Calculated properties

crystal, symmetry, case, theory, result
luzonite-type In0.25Ga0.75N, -, -, GFN1-xTB (tight binding), cell volume per atom 14 Å³/atom
SnSi4Ge5, I-4m2, "neutral Si interstitial, 30-atom cell, from the pure elements", PBE, E_f 3.4 eV